crystal & symmetry & case & method & remark & result \\
\hline
InSbTe3 & P2/m & sheet, 1 layer & rev-vdW-DF2 & doubtful & work function 5.4 eV \\
YSc3In2N6 & P2/m & As-on-N substitution (As_N) (next to 4 In and 2 Sc), site fraction 1/12 & HSE06 hybrid DFT & - & computed max. energy gap near EF 1.361 eV; computed highest occupied to lowest unoccupied eigenvalue gap 1.361 eV \\
MnNi3Ga & - & (110) film, about 8 Å thick (on the ordered crystal's own axes), with Au for the outermost Ni & DFT-LDA & - & work function 4.9 eV \\
CsTl2H3F6 & C2/m & - & DFT (PBEsol) & - & E_mix (ref. CsHF2 and TlHF2, both R-3m) -0.362 meV atom⁻¹; frequency of the highest optical mode at Γ in the computed cell 1590 cm⁻¹ \\